{"compound": "InGeI3 (110) surface", "space_group": "Cmcm", "system": "8.3 Å slab", "method": "DFT (r2SCAN)", "surface formation energy [J m⁻²]": 0.10}
{"compound": "CaRh2GaSi", "space_group": "P4/nmm", "system": "(100) surface, 8.2 Å film", "method": "DFT (r2SCAN)", "surface formation energy [J m⁻²]": 1.43}
{"compound": "CaGeO3 perovskite (100) surface", "space_group": "Pnma", "system": "5.3 Å slab", "method": "hybrid DFT (HSE06)", "surface formation energy [J m⁻²]": 0.87}
{"compound": "Cs2BaI4 (cesium barium iodide)", "space_group": "C2/m", "system": "(010) facet, 7.6 Å slab", "method": "SG4", "remark": "doubtful: it includes the strain energy of another functional's geometry", "surface formation energy [J m⁻²]": 0.18}
{"compound": "YSc2N (yttrium scandium nitride)", "space_group": "R-3m", "system": "(11-20) facet, 4.9 Å slab", "method": "DFT (LDA)", "remark": "doubtful: it includes the strain energy of another functional's geometry", "surface formation energy [J m⁻²]": 1.70}
{"compound": "Ca3La4 intermetallic", "space_group": "I4/mmm", "system": "(101) facet, 3.7 Å slab", "method": "DFT (PBEsol)", "remark": "doubtful: the cells may differ in a second way, such as a distortion that only some of them made, so their differences needn't come from the stated change", "surface formation energy [J m⁻²]": 0.74}
{"compound": "V3W3N4 (vanadium tungsten nitride)", "space_group": "P4mm", "system": "(110) facet, 4.1 Å slab", "method": "rev-vdW-DF2", "remark": "doubtful: it includes the strain energy of another functional's geometry", "surface formation energy [J m⁻²]": 1.80}
{"compound": "Pt2Pd2Sn intermetallic", "space_group": "C2/m", "system": "(110) facet, 10.2 Å slab", "method": "r²SCAN+SOC", "remark": "doubtful: it includes the strain energy of another functional's geometry", "surface formation energy [J m⁻²]": 1.75}